DFT results

ωB97M(2) with measured sublimation enthalpies predicts that the reaction 5/2 AlH3(N(CH3)3)(g) + 1/3 [MoF5]3(g) → Mo(s) + 5/2 AlHF2(g) + 5/2 N(CH3)3(g) + 5/2 H2(g) (remark: the same calculation in ωB97M-V missed its lab check) has a reaction enthalpy at 298 K of -4.87 eV.
ωB97M-V with measured sublimation enthalpies gives the reaction Ru(C2H5)Cp(CO)2(g) + 16 N2O(g) → Ru(s) + 9 CO2(g) + 5 H2(g) + 16 N2(g) (remark: this method missed its lab check) a reaction enthalpy at 298 K of -48.87 eV.
ωB97M-V with measured sublimation enthalpies predicts that the reaction Rh(CH2CHCH2)(CO)2(g) + 17/2 O3(g) → Rh(s) + 5 CO2(g) + 2 H2(g) + 17/2 O2(g) + 1/2 H2O(g) (remark: this method missed its lab check) has a reaction enthalpy at 298 K of -35.64 eV.